| crystal | symmetry | theory | result |
|---|---|---|---|
| Ag2TeSe | Cm, monoclinic | r2SCAN+rVV10 | ΔH_f 0.0 eV per atom |
| (2 0 1) Mo3B2 surface | P4/mbm, tetragonal | the study of adsorption in HSE06 (starting from r2SCAN's structures) | CO adsorption energy (HSE06) -1.759 eV |